Compound, Space group, Case, Method, Remark, Result
dissociative ionization of gaseous NOI into NO + I⁺ + 2 e⁻ by electron impact, -, -, r2SCAN-D4//ωB97X-D3(BJ), not checked against measurements, reaction threshold energy from thermochemistry at 0 K 11.38 eV
perovskite SrTiO3 with 2 Y for Sr and 1 Sr vacancy in 4 formula units, -, "lowest arrangement found, stress-free, space group Pm, pseudocubic axes a ≤ b ≤ c", GGA-PBEsol, "not checked against measurements; the cell is polar, so this may be a frozen ferroelectric's response; omits the quantum motion that keeps real SrTiO3 non-polar; includes local shifts around the defects", P_ionic from formal oxidation states 32.1 μC cm⁻²
"SiClOCH(CH₃)₂(ads) → CH₃CH(CH₃)O(ads) + SiCl(ads) on C49-TiSi₂(021) (Si termination, a < c < b)", -, -, optB88-vdW//rev-vdW-DF2, not checked against measurements, ΔrE for separately adsorbed species -0.59 eV
wurtzite aluminium nitride, -, "Si hopping between interstitial positions, path: the lowest for long-range travel within one plane, charge 0", HSE, a rival form or path lies close; not checked against measurements, "lowest principal value of the elastic dipole difference, saddle point minus orientation-averaged ground state (positive = expansive) -13.1 eV; middle eigenvalue of ΔP = P_saddle − ⟨P_ground state⟩, with ⟨ ⟩ the average over orientations (positive for lattice expansion) 1.3 eV; max. principal value of the migration dipole tensor, transition state minus orientational average of the ground state (> 0 for expansion) 4.0 eV"
an isolated pair of neutral H and Nb atoms, -, lowest electronic state found, scalar-relativistic r2SCAN, -, energy of the highest occupied orbital at an internuclear distance of 0.6 Å -3.92 eV; energy of the highest occupied orbital at an internuclear distance of 0.7 Å -3.87 eV; energy of the highest occupied orbital at an internuclear distance of 0.8 Å -3.90 eV; energy of the highest occupied orbital at an internuclear distance of 0.9 Å -3.98 eV; energy of the highest occupied orbital at an internuclear distance of 1 Å -4.08 eV; energy of the highest occupied orbital at an internuclear distance of 1.1 Å -4.11 eV
O₂ coadsorbed with acac on Ir(111) (acac preadsorbed at 3.1 nm⁻²), -, "1.61 nm² cell, acac: acetylacetonate", RPBE//rev-vdW-DF2, the same calculation in rev-vdW-DF2 missed its lab check on clean surfaces; the layer rearranges into a lower form than its reference; an adsorbed state may be short-lived; the layer has a lower arrangement that the search missed; the search may have missed a lower arrangement of the layer, chemisorption or physisorption energy (negative if bound) -0.30 eV
2×1 reconstruction of the clean Si(001) surface, -, "reaction Si4H10(g) → Si2H5* + Si2H5* (dissociative adsorption; the two halves go to facing atoms of two dimer rows) at whichever two nearby dimer atoms give the lowest path (bare Si and bare Si), 2.36 nm² cell", HSE06-D3(BJ)//r2SCAN+rVV10, not checked against measurements, "reactant adsorption energy (negative if bound) -1.29 eV; reaction energy for the lowest-energy site found, from separated reactants to product -3.26 eV"
gas-phase unimolecular decomposition of the B₂(OH)₄ cation to the HOBB(OH)₂ cation and neutral OH, -, parent molecule: tetrahydroxydiboron, ωB97M-V//ωB97X-D3(BJ), not checked against measurements; a structure keeps a stray imaginary mode; the ion is at best metastable, dissociation energy at 0 K 2.83 eV
elementary step CH₂CHCO* + O* → CHCHCO* + OH* on Ru(0001), -, -, harmonic transition-state theory on RPBE//rev-vdW-DF2, -, "log10 k_fwd (s⁻¹ per site, unit coverages) at 200 °C -1.3; log10 k_fwd (s⁻¹ per site, unit coverages) at 300 °C 1.3; log10 k_fwd (s⁻¹ per site, unit coverages) at 400 °C 3.1; log10 of the reverse rate constant in s⁻¹ at 300 °C, per site at unit coverages 3.9"
nitrided SiO₂/4H-SiC (polar faces), -, Si atom (bonded to 1 H at 1.74 Å and 4 C at 1.90 to 2.00 Å; bonded to the added H; 3.1 Å into the 4H-SiC from the interface at the Si face (0001) of 4H-SiC) at interstitial H (charge -1; 2.5 Å into the 4H-SiC from the interface at the Si face (0001) of 4H-SiC) in a stack, HSE, one small model of the interface, ground-state IAO charge of Si 1.04 e
quartz (silicon(IV) oxide), "P3₂21, trigonal", "Al_Si-Ge_Si complex, charge 0, spin 1/2, about C1 symmetry, nucleus: Ge with 4 O at 1.71 to 1.80 Å, part of the defect, 1.8 Å from the atom with the most spin", PBEsol on HSE06 geometries, "HSE06, which gave the structure, may spread the hole too far; the isotropic part lacks core polarization", isotropic hyperfine coupling A_iso of the ⁷³Ge nucleus 11.7 MHz; ⁷³Ge anisotropic hf coupling A_aniso (A∥ = A_iso + 2A_aniso) 0.19 MHz
single Co adatom on the Mo(110) surface alloy with 25 at.% In in the outermost layer, -, -, transition-state theory on RPBE with r2SCAN+rVV10's prefactor, not checked against measurements; the added element's arrangement is assumed, hopping rate per path in the easiest direction at 25 °C 5.7e-06 s⁻¹; hopping rate per path in the easiest direction at 100 °C 0.022 s⁻¹; hopping rate per path in the easiest direction at 250 °C 270 s⁻¹; hopping rate per path in the easiest direction at 400 °C 49000 s⁻¹
individual Ta atom on a free-standing 1H-WS₂ monolayer in which O occupies one S site of the upper S plane, -, at the transition state for passing through, r2SCAN+rVV10, -, "out-of-plane position relative to the sheet centre plane -0.92 Å; q_Bader(Ta) 1.62 e; Hirshfeld spin population of Ta, N↑ − N↓ 0.18 μB; net magnetic moment (spin) 1 μB; r_min(Ta–O) 2.04 Å; r_min(Ta–S) 2.31 Å"
Nb₂CP MAX phase, -, r2SCAN structure, GGA-PBEsol, -, "specific Sharvin conductance, (0001) plane 0.645 ×10¹⁵ S/m²; specific Sharvin conductance, (101̄0) plane 0.595 ×10¹⁵ S/m²; specific Sharvin conductance, (112̄0) plane 0.589 ×10¹⁵ S/m²; specific Sharvin conductance, (101̄1) plane 0.599 ×10¹⁵ S/m²"
"O-deficient, Ca-doped monoclinic Hf₀.₅Zr₀.₅O₂ (P21/c), 3.12% of cation sites holding Ca and 1.56% of O sites empty for charge neutrality", -, "clamped to the polar phase's (001) plane at -1% biaxial strain, in its own lowest orientation, one quasi-random Zr16Hf15CaO63 cell", r2SCAN+rVV10, -, "monoclinic cell angle 98.3 deg; cell volume normalised by the number of cation sites 34.18 Å^3; in-plane film stress, averaged over the two in-plane directions (tensile > 0) -5.3 GPa"
gaseous Fe(CO)(NO)⁻, -, "singlet, anion of: carbonyl(nitrosyl)iron", ωB97X-D3(BJ), -, Hirshfeld atomic charge of Fe -0.10 e; Hirshfeld charge of the carbonyl ligand -0.46 e; Hirshfeld charge on the nitrosyl ligand -0.45 e
Pd single atom on freestanding graphene with a V6 hole (one C6 ring removed) edged by 6 substitutional N atoms, -, where it lands, r2SCAN+rVV10, this method missed its lab check, d⊥ from the sheet mid-plane 0.00 Å
the Σ3 (22-1)/(001)[1-10] asymmetric tilt grain boundary in bcc Ta, -, -, LAK + Landauer transport, the same calculation in r2SCAN missed its lab check, specific resistance 0.580 fΩ m²; R̄ (incident from (221̄) grain) 48.1 %; R̄ (incident from (001) grain) 50.0 %; Landauer conductance per unit cross-sectional area 0.8462 ×10¹⁵ S/m²
wurtzite AlN alloyed with Sc at 27.1% of the cation sites, -, "(0001) film at -1% biaxial strain, one quasi-random Al35Sc13N48 cell", r²SCAN, not checked against measurements, longitudinal wave velocity along the c axis at constant electric displacement 9.48 km/s
c-diindium trioxide, -, "Ru_In, on the 8a site with 6 O neighbours at a mean 2.18 Å", HSE, less sure for a partly filled d or f shell; the host's gap may be too narrow, ε(1+/2+) − Ev 1.33 eV; Ec − ε(1+/2+) 1.28 eV; ε(0/1+) − Ev 2.40 eV; Ec − ε(0/1+) 0.21 eV
"slab model of the orthorhombic Pca21 Hf₀.₅Zr₀.₅O₂ (001) surface (free-standing, 6 cation layers)", -, "polar axis c, Hf and Zr in alternate planes, with 1 × (O replaced by 2 F) on each face per 26 Å² cell, faces named by its polarization as cut", PBEsol on r2SCAN+rVV10 geometries, "not checked against measurements; the film left that phase as it relaxed, and what it became depends on the search", "surface excess energy per unit area, averaged over the top and bottom surfaces and referenced to the crystal and free HF and H₂O at 0 K 0.011 J/m^2; energy above the monoclinic bulk (space group P21/c), with HF and H₂O referenced to the free molecules at 0 K 58.8 meV per cation; electron potential energy in vacuum outside the positive polar surface minus that outside the negative one -0.16 eV"
amorphous InGaZnO4 (cooled at 270 K/ps), -, "Zn atom (bonded to 5 O at 1.94 to 2.37 Å), defect-free, quenched sample 4", r²SCAN, such values missed their lab check; a learned potential made the glass, electric quadrupole interaction constant C_Q(⁶⁷Zn) 34.1 MHz; quadrupolar asymmetry 0.17
amorphous Si₃N₄ with 4.3×10¹⁴ cm⁻² NH₂ and 4.3×10¹⁴ cm⁻² NH, -, "MoOF4 adsorbed, 1.16 nm² cell, gas at 10 Pa", transition-state theory on rev-vdW-DF2//r2SCAN+rVV10, not checked against measurements; an electron probably moves on adsorption; one patch of a glass that a learned potential made; the slab has a lower form, "log10 θ_mol,eq (fractional, non-reactive) at 250 °C -1.1"
gas-phase ligand exchange between GeCl₄ and Al(C₂H₅)₃ to form GeCl₃CH₂CH₃ and Al(C₂H₅)₂Cl, -, -, ωB97X-D3(BJ), -, length of the new germanium–carbon bond in the first reaction product 1.93 Å; Mayer's bond order for the new germanium-carbon bond in the first-listed product 1.04; Hirshfeld stockholder charge on the first product's germanium atom 0.42 e; distance between the newly bonded Al and Cl atoms in the second product 2.11 Å; MBO(Al–Cl) for the new bond in the second product 1.14; Al Hirshfeld charge (product 2) 0.56 e
"hydroxylated monoclinic ZrO2(-111), with 4.5 bridging OH per nm²", -, "reaction HfCl4 → HfCl3* + Cl*, 1.33 nm² cell, gas at 10 Pa", transition-state theory on r2SCAN+rVV10, "this method missed its lab check on sticking probabilities; an unconfirmed saddle; includes a rearrangement of the surface; the product can fall back, so it assumes a further step that takes 1 s; the product is barely a minimum; the saddle may be that of another motion; with estimated vibrations", "log10 of the site-normalised net rate (s⁻¹) at 150 °C, parallel reactions not considered -16.1; log10 of the site-normalised net rate (s⁻¹) at 250 °C, parallel reactions not considered -13.0; log10 of the site-normalised net rate (s⁻¹) at 350 °C, parallel reactions not considered -10.9; log10 of the site-normalised net rate (s⁻¹) at 450 °C, parallel reactions not considered -9.4"
MeCN adsorbed on bare Cu(111), -, "coverage 1.14 per nm², intact", r2SCAN+rVV10, -, "closest bonding distance of adsorbate N to surface Cu 1.98 Å; largest change in carbon-carbon bond length on adsorption -0.009 Å; largest C-H bond length change, adsorbed minus free molecule 0.004 Å; largest C-N bond length change, adsorbed minus free molecule 0.003 Å"
H_i in a-In-Ga-O (In:Ga = 1:2), -, 180-atom sample no. 5, HISS + transition-state theory with r2SCAN prefactors, "a learned potential made the glass; the activation energy is too high, to judge by measurements", "log10 of the defect diffusion coefficient in cm²/s at 100 °C, with the Fermi level at the CBM and trapping at charge -1 -19.6; log10 of the defect diffusion coefficient in cm²/s at 200 °C, with the Fermi level at the CBM and trapping at charge -1 -15.7; log10 of the defect diffusion coefficient in cm²/s at 300 °C, with the Fermi level at the CBM and trapping at charge -1 -13.2; log10 of the defect diffusion coefficient in cm²/s at 400 °C, with the Fermi level at the CBM and trapping at charge -1 -11.3"
zinc blende boron monophosphide, "F4̄3m, cubic", "Siᵢ, with the pure elements as reservoirs", rev-vdW-DF2 with HSE06 band edges, a lower state may be missing; not checked against measurements, formation energy with the Fermi level at midgap 8.14 eV; favored charge state for the Fermi level at the gap center 0.00 e
LiMgPdSb, "F4̄3m, cubic", r2SCAN structure, r²SCAN, the lattice has imaginary phonons at 295 K in one or more functionals, "product of bulk resistivity and electron mean free path, ρ₀λ, for constant mean free path 62.6 ×10⁻¹⁶ Ω m²"
added Ru atom in a-Si₄O₅N₂, -, "charge +2, Fermi level at mid-gap, mean over cells' lowest sites", r²SCAN, not checked against measurements; a learned potential made the glass, solution energy with bulk ruthenium as the reference state 5.48 eV; insertion energy relative to an isolated Ru atom -0.79 eV
W, Im-3m, "under a constant hydrostatic tension of 2 GPa, in tension along [100], other stresses relaxed, stress and strain counted from the hydrostatic state", RPBE, -, tensile Cauchy stress σ at a strain of 15% 27.1 GPa; tensile Cauchy stress σ at a strain of 17.5% 26.1 GPa
GaAs, F-43m, "ordered alloy with C on 1 of 8 Ga sites, neutral Ga7CAs8 cell of symmetry F-43m, in tension along [111], other stresses relaxed", HSE06 on r2SCAN geometries, the structure may change to another form before the highest stress; on a coarse k-mesh that may miss the band edges, "band gap at the r2SCAN peak stress (highest occupied to lowest unoccupied level, zero if the solute adds carriers) 0.00 eV"